Calculated properties

With r2SCAN+rVV10, we obtain for polar orthorhombic (Pca21) HfO2 with Ca on 3.12% of the cation sites and compensating vacancies on 1.56% of the O sites (relaxed lattice parameters and positions (zero stress), one Hf31CaO63 SQS, no configurational averaging) a volume per cation site of 33.27 Å³ and a mean polar displacement of the anions from their fluorite sites of 0.277 Å.
Calculations on wurtzite-structure ZnO with 25% of its cation sites occupied by Be ((0001)-oriented film at -3% biaxial strain, single Zn36Be12O48 special quasirandom structure) with r2SCAN+rVV10 yield a volume per cation site of 19.95 Å³, a c/a ratio of 1.713, a mean internal parameter u of 0.3696 and a mean in-plane stress (positive if tensile) of -8.5 GPa.
With r2SCAN+rVV10, we obtain for t-phase (P42/nmc) HfO2 with W dopants on 6.25% and compensating vacancies on 3.12% of the cation sublattice (relaxed lattice parameters and positions (zero stress), one Hf29W2O64 SQS, no configurational averaging) (remark: the tetragonal cell is distorted, and is tetragonal only on average) a volume per cation site of 33.36 Å³.
Calculations on polar orthorhombic (Pca21) Hf0.5Zr0.5O2 with Bi on 12.5% of the cation sites and compensating vacancies on 3.12% of the O sites (stress-free, single Hf14Zr14Bi4O62 special quasirandom structure, collective polarization reversal through the Pbcm intermediate with oxygen crossing the cation planes) with r2SCAN+rVV10 yield a volume per cation site (at the transition state) of 33.70 Å³ and a theoretical band gap (at the transition state) of 2.8 eV.